YIn<sub>2</sub>GaAs<sub>4</sub> [Pmm2] by r²SCAN (remark: doubtful: it includes the strain energy of another functional's geometry) => formation energy from the elements -0.43 eV per atom
BiPb<sub>2</sub>NbO<sub>6</sub> [Pmm2] by MS2 => formation energy from the elements -1.68 eV per atom
LiInHf<sub>2</sub>O<sub>6</sub> [Pmm2] by GGA-PBEsol => formation energy from the elements -2.68 eV per atom
CsH<sub>2</sub>PO<sub>3</sub>Te [Cm] by DFT-LDA (remark: doubtful: it includes the strain energy of another functional's geometry) => formation energy from the elements -1.58 eV per atom
ordered GaTe<sub>0.5</sub>Se<sub>0.5</sub> [P-6m2] by r2SCAN+D3(BJ) => formation energy from the elements -0.52 eV per atom
Fe<sub>2</sub>MnNi [R-3m] by GGA-PBEsol (remark: doubtful) => formation energy from the elements 0.02 eV per atom
Sc<sub>2</sub>Cd<sub>3</sub>SnO<sub>8</sub> [Cm] by SevenNet-0+D3(BJ) (machine-learned potential) => formation energy from the elements -2.05 eV per atom
PbRuSe<sub>4</sub> [Cmmm] by r²SCAN (remark: doubtful: it includes the strain energy of another functional's geometry) => formation energy from the elements -0.01 eV per atom
CoPtSi<sub>4</sub> [R-3m] by DFT-LDA (remark: doubtful: it includes the strain energy of another functional's geometry) => formation energy from the elements -0.54 eV per atom
HfSnO<sub>4</sub> [Cmmm] by MACE-MPA-0+D3(BJ) (machine-learned potential) => formation energy from the elements -2.83 eV per atom
AlPS2Te2 [C2] by PBE+D3(BJ) => formation energy from the elements -0.27 eV per atom
In3BP4 [P-43m] by DFT-LDA => formation energy from the elements -0.07 eV per atom
TiSi<sub>2</sub>O<sub>6</sub> [C222] by GGA-PBE => formation energy from the elements -2.87 eV per atom
Li<sub>2</sub>AgAu [Fm-3m] by GGA-PBE => formation energy from the elements -0.41 eV per atom
In<sub>4</sub>GaSb<sub>3</sub>N<sub>2</sub> [Imm2] by SCAN (remark: doubtful: it includes the strain energy of another functional's geometry) => formation energy from the elements 0.03 eV per atom
LiVS<sub>2</sub> [C2/m] by MACE-MPA-0 (machine-learned potential) => formation energy from the elements -1.09 eV per atom
Ta<sub>3</sub>Al<sub>5</sub> [P4/mmm] by PET-OMAD-S (machine-learned potential) => formation energy from the elements -0.22 eV per atom
TiTaSi<sub>4</sub> [Pmma] by SevenNet-0 (machine-learned potential) => formation energy from the elements -0.51 eV per atom
ordered Mg<sub>0.4</sub>Cd<sub>0.6</sub>S<sub>0.8</sub>Se<sub>0.2</sub> [Imm2] by PET-OMat-S (machine-learned potential) => formation energy from the elements -0.84 eV per atom
Cr2OSeBr2 [Pmm2] by rev-vdW-DF2 => formation energy from the elements -0.88 eV per atom
ordered Mg<sub>0.75</sub>Zn<sub>0.25</sub>O [C2/c] by GGA-PBEsol (remark: doubtful: it includes the strain energy of another functional's geometry) => formation energy from the elements -2.42 eV per atom
SnSSe [C2] by TPSS (remark: doubtful: it includes the strain energy of another functional's geometry) => formation energy from the elements -0.43 eV per atom
ordered Cd<sub>0.75</sub>Zn<sub>0.25</sub>Se [Cmmm] by PET-MAD-S 1.6 (machine-learned potential) => formation energy from the elements -0.62 eV per atom
Ag<sub>4</sub>InGe [P-6m2] by BLYP (remark: doubtful: it includes the strain energy of another functional's geometry) => formation energy from the elements 0.17 eV per atom
VNi<sub>4</sub>Si<sub>10</sub> [R-3m] by GGA-PBEsol => formation energy from the elements -0.38 eV per atom
MoVSi<sub>2</sub> [Cmmm] by GGA-PBEsol (remark: doubtful: it includes the strain energy of another functional's geometry) => formation energy from the elements -0.23 eV per atom
GaB3N2As2 [Pmm2] by DFT-LDA (remark: doubtful: it includes the strain energy of another functional's geometry) => formation energy from the elements 0.12 eV per atom
TiWSi<sub>4</sub> [Amm2] by GGA-PBEsol (remark: doubtful: it includes the strain energy of another functional's geometry) => formation energy from the elements -0.33 eV per atom
MgCuZn [Imma] by SevenNet-l3i5 (machine-learned potential) => formation energy from the elements -0.20 eV per atom
Mg<sub>3</sub>SeTe<sub>2</sub> [P-3m1] by revPBE (remark: doubtful: it includes the strain energy of another functional's geometry) => formation energy from the elements -0.90 eV per atom
ZnSnN<sub>2</sub> [R3m] by SevenNet-l3i5 (machine-learned potential) => formation energy from the elements 0.10 eV per atom
Ti<sub>3</sub>Ta<sub>3</sub>Al<sub>2</sub>C<sub>4</sub> [P3m1] by GGA-PBE => formation energy from the elements -0.74 eV per atom